Simulation summary

## interstitial O at the (10-11) twin boundary in WC-type TaN, most stable interstitial site, one solute atom per 0.90 nm²
DFT (r2SCAN) results
remark: not checked against measurements
E_seg relative to a bulk TaN interstitial site (negative = bound): -3.23 eV